DFT results

At the B2GP-PLYP-D3(BJ)//ωB97X-D3(BJ) level, MoO2Cl(NH2) → MoOCl(NH2) + O (gas phase) (remark: not checked against measurements; a ground state's spin is unsure) shows a bond dissociation energy at 0 K of 6.77 eV.